compound & symmetry & theory & enthalpy of formation [eV atom⁻¹] \\
\hline
tetragonal yttrium platinum borocarbide (YPt2B2C) & I4/mmm, No. 139 & DFT-PBEsol & -0.7 \\